B3LYP-D4/C-PCM predicts that the second transition state in the aqueous cleavage of the Si-Sb bond of SiF3-SbH2 (a cluster model of antimony-doped silicon) by F⁻ (3 further explicit waters, etchant at 1 mol/L, associative path; at this point: Si-O forms) has a Si-Sb distance (bond to the leaving group) of 2.628 Å, a magnitude of the imaginary frequency of 61 cm-1, a Si-O distance (forming bond) of 2.767 Å and an angle between the forming bond and the bond to the leaving group of 79 degrees.

B3LYP-D4/C-PCM predicts that the third transition state in the aqueous cleavage of the Si-Sb bond of SiF3-SbH2 (a cluster model of antimony-doped silicon) by HF2⁻ (3 further explicit waters, etchant at 1 mol/L, associative path; at this point: Si-Sb breaks) (remark: the vibrations don't confirm a saddle) has a Si-Sb distance (bond to the leaving group) of 3.595 Å and a magnitude of the imaginary frequency of 26 cm-1.

B3LYP-D4/C-PCM predicts that the second transition state in the aqueous oxidation of the Si-Sb bond of SiH2(OH)-SbH2 (a cluster model of antimony-doped silicon) by peracetic acid (3 further explicit waters, etchant at 1 mol/L, multistep oxidation; at this point: Sb-O forms, Si-Sb breaks, O-O breaks and 2 H transfers) has a Si-Sb distance (bond to the leaving group) of 2.708 Å and a magnitude of the imaginary frequency of 394 cm-1.